{"formula": "Zr₃O", "sg": "P6₃22, No. 182", "case": "biaxially strained by +3% in the (11-20) plane", "xc": "GGA-PBEsol", "density of states within about 0.2 eV of the Fermi energy [states/eV per atom]": 0.755, "energy relative to the unstrained structure [meV atom⁻¹]": 17.96, "mean in-plane stress (negative in compression) [GPa]": 5.135}